Simulation summary

- bare Mo(110) surface relative to amorphous SiO2 with 4.1 OH nm⁻², initial uptake of trimethylindium after the inhibitor (dimethylamino)trimethylsilane (100 Pa; a layer with a one-molecule gap in each cell wherever it stays), precursor partial pressure 10 Pa: transition-state theory on optB88-vdW//r²SCAN+rVV10 (no better than guessing on published processes) (remark: r2SCAN+rVV10 missed its lab check on sticking probabilities; first steps on ideal surfaces, not a film's selectivity; one patch of a glass that a learned potential made; the slab has a lower form; this approach missed its lab check on selectivity; uptake on Mo(110) may be too high; uptake on SiO2 may be too high) log10 of the uptake rate ratio of Mo(110) to SiO2 at 150 °C 5.6, log10 of the uptake rate ratio of Mo(110) to SiO2 at 250 °C 5.7